Computed values

When a surface Ga atom (bonded to 4 O, and to Cl of the adsorbate; 1.9 Å below the adsorbate-free surface's top heavy atom) beside intact adsorbed BCl3 on clean a-InGaZnO$_{4}$ slab (at a coverage of 0.86/nm²) is calculated with HSE06 ΔSCF on r2SCAN+rVV10 geometries (remark: its lab check passed, but had no case like this; one small patch, and a learned potential made the glass; partly dissociated, with a bond stretched by over 18%; at best metastable, as a reacted form is lower), the Ga 2p3/2 CLS relative to the substrate component is 0.64 eV.